DFT results

Na5Ho4Si4O16F (I-4) by r²SCAN => n(Ho 5d) per atom summed over filled states 1.2, centre of gravity of the occupied Ho 5d states with respect to the top of the valence band -2.77 eV, n(Si 3p) per atom summed over filled states 0.9, centre of gravity of the occupied Si 3p states with respect to the top of the valence band -3.58 eV, n(O 2p) per atom summed over filled states 5.1, centre of gravity of the occupied O 2p states with respect to the top of the valence band -1.97 eV
Ca3Au4Ga4 (Immm) by r²SCAN => n(Au 5d) per atom summed over filled states 9.6, occupied Au 5d band center relative to the Fermi level -5.03 eV, n(Ga 4s) per atom summed over filled states 1.5, occupied Ga 4s band center relative to the Fermi level -6.49 eV, n(Ga 4p) per atom summed over filled states 2.7, occupied Ga 4p band center relative to the Fermi level -2.77 eV
intermetallic Y2Mg15Zn2 (R-3m, No. 166) by r²SCAN => n(Y 4d) per atom summed over filled states 2.7, occupied Y 4d band center relative to the Fermi level -1.17 eV, n(Zn 3d) per atom summed over filled states 10, occupied Zn 3d band center relative to the Fermi level -7.11 eV
intermetallic Ag5In2Sn (I4/mmm, No. 139) by r²SCAN => n(Sn 5s) per atom summed over filled states 1.7, occupied Sn 5s band center relative to the Fermi level -7.24 eV, n(Sn 5p) per atom summed over filled states 3.0, occupied Sn 5p band center relative to the Fermi level -3.40 eV
Ho2OsGe2 (holmium osmium germanide) (C2/m, No. 12) by r²SCAN => n(Ge 4p) per atom summed over filled states 2.9, occupied Ge 4p band center relative to the Fermi level -3.37 eV
BaCuCm2O5 (P4/mbm) by r2SCAN+U => n(Ba 5p) per atom summed over filled states 5.9, centre of gravity of the occupied Ba 5p states with respect to the top of the valence band -11.80 eV, n(Cu 3d) per atom summed over filled states 9.2, centre of gravity of the occupied Cu 3d states with respect to the top of the valence band -4.26 eV, Cm 6d PDOS per atom integrated over occupied states 1.3, centre of the filled Cm 6d band with respect to the valence band maximum -3.23 eV
Ca3TaAs3O (Pnma, No. 62) by r²SCAN => n(O 2p) per atom summed over filled states 5.1, centre of gravity of the occupied O 2p states with respect to the top of the valence band -4.91 eV
Na2AuNpO6 (sodium gold neptunium oxide) (C2/m, No. 12) by r²SCAN => n(Au 5d) per atom summed over filled states 8.7, centre of gravity of the occupied Au 5d states with respect to the top of the valence band -3.79 eV, n(Np 6d) per atom summed over filled states 1.8, centre of gravity of the occupied Np 6d states with respect to the top of the valence band -3.81 eV, n(Np 5f) per atom summed over filled states 3.5, centre of gravity of the occupied Np 5f states with respect to the top of the valence band -2.46 eV
CaAgCl3 (calcium silver chloride) (C2/m, No. 12) by r2SCAN+rVV10 => n(Ag 4d) per atom summed over filled states 9.9, centre of gravity of the occupied Ag 4d states with respect to the top of the valence band -1.55 eV, n(Cl 3p) per atom summed over filled states 5.7, centre of gravity of the occupied Cl 3p states with respect to the top of the valence band -2.18 eV
intermetallic Ta14WRu (Cmmm, No. 65) by r²SCAN => n(Ta 5d) per atom summed over filled states 4.0, occupied Ta 5d band center relative to the Fermi level -1.87 eV, n(W 5d) per atom summed over filled states 5.1, occupied W 5d band center relative to the Fermi level -2.02 eV, n(Ru 4d) per atom summed over filled states 7.2, occupied Ru 4d band center relative to the Fermi level -2.83 eV
LaIrGe2 (Cmcm) by r²SCAN => n(La 5d) per atom summed over filled states 2.1, occupied La 5d band center relative to the Fermi level -2.61 eV, n(La 4f) per atom summed over filled states 0.2, occupied La 4f band center relative to the Fermi level -1.81 eV, n(Ir 5d) per atom summed over filled states 8.1, occupied Ir 5d band center relative to the Fermi level -2.94 eV
intermetallic Ti6NiAl2 (P-62m, No. 189) by r²SCAN => n(Ti 3d) per atom summed over filled states 2.9, occupied Ti 3d band center relative to the Fermi level -1.28 eV, n(Ni 3d) per atom summed over filled states 8.7, occupied Ni 3d band center relative to the Fermi level -2.89 eV, n(Al 3p) per atom summed over filled states 2.6, occupied Al 3p band center relative to the Fermi level -2.26 eV
LaPdAs (lanthanum palladium arsenide) (P-6m2, No. 187) by r²SCAN => n(La 5d) per atom summed over filled states 1.9, occupied La 5d band center relative to the Fermi level -2.94 eV, n(La 4f) per atom summed over filled states 0.2, occupied La 4f band center relative to the Fermi level -2.10 eV, n(Pd 4d) per atom summed over filled states 9.3, occupied Pd 4d band center relative to the Fermi level -3.52 eV
YIrPtGe2 (P4/nmm) by r²SCAN => n(Ge 4s) per atom summed over filled states 1.4, occupied Ge 4s band center relative to the Fermi level -9.63 eV, n(Ge 4p) per atom summed over filled states 2.9, occupied Ge 4p band center relative to the Fermi level -4.33 eV
CeInOSe2 (P4/nmm, No. 129) by r²SCAN => n(In 5p) per atom summed over filled states 1.1, occupied In 5p band center relative to the Fermi level -3.90 eV, n(O 2p) per atom summed over filled states 4.7, occupied O 2p band center relative to the Fermi level -4.36 eV, n(Se 4p) per atom summed over filled states 4.5, occupied Se 4p band center relative to the Fermi level -3.02 eV
Hf4AlGeC2 (P-6m2, No. 187) by r²SCAN => n(Hf 5d) per atom summed over filled states 2.9, n(Al 3p) per atom summed over filled states 2.2, occupied Al 3p band center relative to the Fermi level -2.30 eV, n(Ge 4s) per atom summed over filled states 1.4, occupied Ge 4s band center relative to the Fermi level -8.79 eV, n(Ge 4p) per atom summed over filled states 2.8
LaTe2 (lanthanum telluride) (Immm, No. 71) by r2SCAN+rVV10 => n(La 5d) per atom summed over filled states 1.9, n(La 4f) per atom summed over filled states 0.2, centre of gravity of the occupied La 4f states with respect to the top of the valence band -1.04 eV, n(Te 5s) per atom summed over filled states 1.7, centre of gravity of the occupied Te 5s states with respect to the top of the valence band -10.38 eV, n(Te 5p) per atom summed over filled states 4.4
Ni4GaB (nickel gallium boride) (Immm, No. 71) by r²SCAN => n(B 2p) per atom summed over filled states 2.8, occupied B 2p band center relative to the Fermi level -5.53 eV
intermetallic Rh4AuGa3 (P4/mmm, No. 123) by r²SCAN => n(Rh 4d) per atom summed over filled states 8.4, occupied Rh 4d band center relative to the Fermi level -2.45 eV, n(Au 5d) per atom summed over filled states 9.6, occupied Au 5d band center relative to the Fermi level -4.53 eV, n(Ga 4s) per atom summed over filled states 1.1, occupied Ga 4s band center relative to the Fermi level -7.47 eV
intermetallic CuZnSn (F-43m, No. 216) by r²SCAN => n(Sn 5p) per atom summed over filled states 3.4, occupied Sn 5p band center relative to the Fermi level -3.21 eV
Tl3USn2S6 (thallium uranium tin sulfide) (C2/m, No. 12) by r2SCAN+rVV10 => n(Sn 5s) per atom summed over filled states 1.9, centre of gravity of the occupied Sn 5s states with respect to the top of the valence band -4.95 eV, n(Sn 5p) per atom summed over filled states 1.6, n(S 3p) per atom summed over filled states 4.5, centre of gravity of the occupied S 3p states with respect to the top of the valence band -2.56 eV
C12H8O2N4 (C2/m, No. 12) by r2SCAN+rVV10 => n(C 2p) per atom summed over filled states 2.6, centre of gravity of the occupied C 2p states with respect to the top of the valence band -5.09 eV, n(H 1s) per atom summed over filled states 0.7, centre of gravity of the occupied H 1s states with respect to the top of the valence band -6.35 eV, n(O 2p) per atom summed over filled states 4.5, centre of gravity of the occupied O 2p states with respect to the top of the valence band -3.60 eV
La2AuO4 (lanthanum gold oxide) (Cmce, No. 64) by r²SCAN => n(O 2p) per atom summed over filled states 4.8, occupied O 2p band center relative to the Fermi level -3.11 eV
Sr2IrPd3As4 (strontium iridium palladium arsenide) (P-4m2, No. 115) by r²SCAN => n(Ir 5d) per atom summed over filled states 8.2, occupied Ir 5d band center relative to the Fermi level -2.78 eV, n(Pd 4d) per atom summed over filled states 9.3, occupied Pd 4d band center relative to the Fermi level -3.57 eV, n(As 4s) per atom summed over filled states 1.7, occupied As 4s band center relative to the Fermi level -11.55 eV
intermetallic ZrRuRhAl (F-43m, No. 216) by r²SCAN => n(Al 3p) per atom summed over filled states 2.2, occupied Al 3p band center relative to the Fermi level -3.56 eV
SrAlH5 (strontium aluminum hydride) (Pbcm, No. 57) by r²SCAN => n(Al 3p) per atom summed over filled states 2.1, centre of gravity of the occupied Al 3p states with respect to the top of the valence band -3.13 eV, n(H 1s) per atom summed over filled states 1.3, centre of gravity of the occupied H 1s states with respect to the top of the valence band -2.39 eV
Rh3IrSn4 (Pm) by r²SCAN => n(Sn 5p) per atom summed over filled states 2.4, occupied Sn 5p band center relative to the Fermi level -3.39 eV
Y5CuSe4 (C2/m) by r²SCAN => n(Y 4d) per atom summed over filled states 2.1, n(Cu 3d) per atom summed over filled states 9.6, occupied Cu 3d band center relative to the Fermi level -3.35 eV, n(Se 4p) per atom summed over filled states 4.6, occupied Se 4p band center relative to the Fermi level -4.85 eV
H2S (I41/acd, No. 142) by r2SCAN+rVV10 => n(H 1s) per atom summed over filled states 0.6, centre of gravity of the occupied H 1s states with respect to the top of the valence band -5.03 eV, n(S 3p) per atom summed over filled states 4.5, centre of gravity of the occupied S 3p states with respect to the top of the valence band -2.56 eV
SrMg5Si2 (strontium magnesium silicide) (Immm, No. 71) by r²SCAN => n(Si 3p) per atom summed over filled states 4.4, occupied Si 3p band center relative to the Fermi level -2.61 eV
CsAgThTe3 (cesium silver thorium telluride) (Cmcm, No. 63) by r2SCAN+rVV10 => n(Cs 5p) per atom summed over filled states 6.0, centre of gravity of the occupied Cs 5p states with respect to the top of the valence band -8.34 eV, n(Ag 4d) per atom summed over filled states 9.9, centre of gravity of the occupied Ag 4d states with respect to the top of the valence band -3.91 eV, n(Th 6d) per atom summed over filled states 2.4, n(Th 5f) per atom summed over filled states 0.6
FeMoO4F (P4/nmm) by r2SCAN+U => n(Fe 3d) per atom summed over filled states 5.5, centre of gravity of the occupied Fe 3d states with respect to the top of the valence band -5.93 eV, n(Mo 4d) per atom summed over filled states 3.3, centre of gravity of the occupied Mo 4d states with respect to the top of the valence band -4.02 eV, n(O 2p) per atom summed over filled states 4.8, centre of gravity of the occupied O 2p states with respect to the top of the valence band -2.46 eV